Calculated properties

Cu3Ga3Te4Se2 (C2), interstitial H | the study of a defect in HSE06 (with r²SCAN+rVV10's lattice and size correction) | defect's acceptor level by HSE06, above the valence-band top: 0.74 eV | defect's deepest level by HSE06, from the nearer band edge: 0.66 eV | interstitial hydrogen's donor level below the conduction-band bottom, by HSE06: 0.66 eV | formation energy of interstitial H⁺ at the valence-band top, from H2 gas, by HSE06: 1.32 eV
In2TeS4 (I4/m), Sn(In) | the study of a defect in HSE06 (with r²SCAN+rVV10's lattice and size correction) | defect's acceptor level by HSE06, above the valence-band top: 1.58 eV | defect's deepest level by HSE06, from the nearer band edge: 0.86 eV | dopant donor level below the conduction-band bottom, by HSE06: 0.86 eV
GeSeS (I212121), V(S) | the study of a defect in HSE06 (with r²SCAN+rVV10's lattice and size correction) | defect's acceptor level by HSE06, above the valence-band top: 1.99 eV | distance of the S vacancy's deepest level from a band edge, by HSE06: 0.83 eV | defect's donor level by HSE06, below the conduction-band bottom: 2.35 eV
GaAl3Te6 (P1), Te vacancy | the study of a defect in HSE06 (with r²SCAN+rVV10's lattice and size correction) | defect's acceptor level by HSE06, above the valence-band top: 1.46 eV | distance of the anion vacancy's deepest level from a band edge, by HSE06: 0.34 eV
La2Mo3O12 (C2/c), Tc on Mo's site | the study of a defect in HSE06 (with r²SCAN's lattice and size correction) | defect's acceptor level by HSE06, above the valence-band top: 3.84 eV | defect's deepest level by HSE06, from the nearer band edge: 2.20 eV | dopant donor level below the conduction-band bottom, by HSE06: 2.20 eV
ordered Bi2Te2.5S0.5 (Cm), V(Te) | the study of a defect in HSE06 (with r²SCAN+rVV10's lattice and size correction) | defect's acceptor level by HSE06, above the valence-band top: 0.64 eV | distance of the anion vacancy's deepest level from a band edge, by HSE06: 0.21 eV | defect's donor level by HSE06, below the conduction-band bottom: 0.21 eV
Hf2SnO5 (C2/c), N on O's site | the study of a defect in HSE06 (with r²SCAN+rVV10's lattice and size correction) | defect's acceptor level by HSE06, above the valence-band top: 0.45 eV | defect's deepest level by HSE06, from the nearer band edge: 0.45 eV